LAK on r2SCAN geometries predicts that hexagonal AlN (P63mc) with S substituting for 2.78% of the N atoms (1.3×10²¹ cm⁻³) (periodic array of neutral dopants, at the undoped r2SCAN lattice, site symmetry m, no spin-orbit coupling) (remark: not checked against measurements) has a sulfur character of the conduction band edge of 1.1 % and an energy of the minority-spin conduction band edge relative to the majority-spin edge of -0.126 eV.